orthorhombic PtRh₂Ni₃Al₆ (space group Pmm2) by SevenNet-0 (machine-learned potential) (remark: doubtful: it relaxed to a cell whose proportions differ from the given one's by over 8%) → lowest Γ-point phonon frequency excluding acoustic modes (imaginary reported as negative) 72.05 cm^-1
VSeTe, ultrathin sheet, +0.5% biaxial strain in its plane by SevenNet-l3i5 (machine-learned potential) → strain energy per atom 0.475 meV atom⁻¹, mean normal membrane stress (tension positive) 0.434 N/m
Te-I by r²SCAN+D3(BJ) → harmonic average of the effective mass of holes over crystal directions 0.123 m₀ [measured: hole mass = 0.19 m_e (density-of-states)]
rhombohedral Cd₆HgTe₇ (space group R3m), +1.5% uniaxial strain along [0001] by RPBE → mean atomic volume 38.4 Å3/atom
rhombohedral SbCl₃ (space group R-3) by PBE+D3(BJ) → mean atomic volume 32.1 Å3/atom
NbSeSCl2, sheet by GGA-PBEsol → electron affinity χ 3.78 eV
tetragonal HfO₂ by GGA-PBE → computed energy band gap 4.68 eV [measured: HfO2 (phase not stated): band gap = 5.68 eV (approximate value)]
orthorhombic Ca₂GaGe (space group Amm2) by PET-OMAD-S (machine-learned potential) → mean atomic volume 24.7 Å3/atom
Ga5Al3N8 (space group P3m1) by r2SCAN meta-GGA → E_f -1.01 eV atom⁻¹
monoclinic Cu₃In₂AlO₆ (space group C2/m), +4.5% biaxial strain in the (010) plane by GGA-PBEsol → computed energy band gap 0.28 eV
hexagonal Ti₃Co₃Ge₂Si (space group P-6), +1% biaxial strain in the (0001) plane by GGA-PBEsol → εzz (z normal to the (0001) plane) -1.004 %
YGaAlN3 (space group Cm), +1.5% uniaxial strain along [001], other dimensions held by GGA-PBE → strain energy per atom 1.917 meV atom⁻¹, tension-positive uniaxial stress 3.446 GPa
cubic Na₂MnF₆ (space group Fm-3m) by GGA-PBEsol → lowest Γ-point phonon frequency excluding acoustic modes (imaginary reported as negative) -110.5 cm^-1
tetragonal Li₃AuBr₄ (space group I4/mmm) by GGA-PBE → average DOS within approximately ±0.2 eV of the Fermi level 0.087 states/eV per atom
cubic PdCuAuGe (space group F-43m), at 5 GPa by r2SCAN meta-GGA → average DOS within approximately ±0.2 eV of the Fermi level 0.292 states/eV per atom, average band velocity magnitude at EF 9.457 10⁵ m/s
MgGeN2 (space group R3m), +1.5% biaxial strain in the (0001) plane by PET-OMat-S (machine-learned potential) (remark: without LO-TO splitting) → highest Γ-point phonon frequency 772 cm^-1